Computed values

DFT (PBEsol) gives Bi diffusion along the Σ5 (310)[001] symmetric tilt grain boundary in fcc Cu (remark: the same calculation in r2SCAN missed its lab check; may depend on the cell's width) a segregation energy from its most stable site in bulk Cu (negative if bound) of -1.69 eV.